With r2SCAN on r2SCAN+rVV10 geometries, we obtain for a surface Ru atom (bonded to 9 Ru, and to C of the adsorbate; level with the adsorbate-free surface's top heavy atom; one of 3 alike) beside intact adsorbed aniline on Ru(0001) (clean surface) (surface coverage 0.99 nm⁻²) a Bader charge on Ru in the ground state of 0.08 e and a Bader charge on Ru in the core-hole state, including the charge of the hole of -0.21 e.